DFT-HSE06 run on near-interface Si dangling bond with two Si and one Ge back-bonds at SiO2 on Si-strained Si0.75Ge0.25(110), Si0.75Ge0.25 side of interface 2, d = 0.9 Å (remark: one site in one model; shallow levels aren't counted) finished: equilibrium charge state with EF = E_VBM of Si0.75Ge0.25 = 0.00 e, stable charge state for the Fermi level at the Si0.75Ge0.25 conduction band minimum = -1 e
HISS run on interstitial H near the interface of HfO2/SiO2 on Si0.75Ge0.25(001) strained to Si, 6.6 Å into the Si0.75Ge0.25 from interface 4, the lower (001) face of Si0.75Ge0.25 against SiO2, bonded to 2 Si at charge +1, bonded to 1 Si at charge -1 (remark: one site in one model; shallow levels aren't counted) finished: equilibrium charge state with EF = E_VBM of Si0.75Ge0.25 = 1 e, stable charge state for the Fermi level at the Si0.75Ge0.25 conduction band minimum = -1 e
DFT-HSE06 run on interstitial H near the interface of pseudomorphic Si0.75Ge0.25 on Si(001), 4.1 Å into the Si from interface 1, bonded to 2 Si at charge +1, bonded to 1 Si at charge -1 (remark: one site in one model; shallow levels aren't counted; its depth differs with its charge) finished: equilibrium charge state with EF = E_VBM of Si0.75Ge0.25 = 1 e, stable charge state for the Fermi level at the Si0.75Ge0.25 conduction band minimum = -1 e